{"formula": "non-crystalline Hf2Si2O5N2", "case": "reaction Hf-N + H2O → Hf-OH + H-N of one molecule with one Hf-N bond, at one 2.12 Å bond picked as typical, with the attacked Hf bonded to 3 O and 2 N, and the leaving N to 1 Si and 2 Hf at angles of 99° and 135° to the bond, at the transition state", "xc": "r2SCAN+rVV10", "remark": "a learned potential made the glass; the attacked bond doesn't fully break", "Bader charge on the attacked Hf atom [e]": 2.58, "Bader charge of the leaving nitrogen [e]": -1.91, "partial charge (Bader) on the molecule's O [e]": -1.32, "q_Bader(transferred H) [e]": 0.56}
{"formula": "non-crystalline HfSiO4", "case": "reaction Hf-O + H2O → Hf-OH + H-O of one molecule with one Hf-O bond, transition state at one 2.1 Å bond chosen for its low TS energy, attacked Hf coordinated by 5 O, leaving O by 3 Hf at 97° and 108° to that bond", "xc": "r2SCAN+rVV10", "remark": "a learned potential made the glass; the attacked bond doesn't fully break", "Bader charge on the attacked Hf atom [e]": 2.64, "Bader charge of the leaving oxygen [e]": -1.30, "partial charge (Bader) on the molecule's O [e]": -1.31, "q_Bader(transferred H) [e]": 0.66}
{"formula": "non-crystalline HfO2", "case": "reaction Hf-O + CH3OH → Hf-OCH3 + H-O of one molecule with one Hf-O bond, in the reaction product formed at one typical 2.2 Å bond, where the attacked Hf had 8 O ligands and the departing O bound 3 Hf at 103° and 144° to that bond", "xc": "r2SCAN+rVV10", "remark": "a learned potential made the glass; other bonds change too; the attacked bond doesn't fully break", "Bader charge on the attacked Hf atom [e]": 2.67, "Bader charge of the leaving oxygen [e]": -1.33, "partial charge (Bader) on the molecule's O [e]": -1.22, "q_Bader(transferred H) [e]": 0.63}